DFT results

RbHCl2 (space group I4/mcm) / hybrid DFT (HSE06) / calculated bandgap 6.9 eV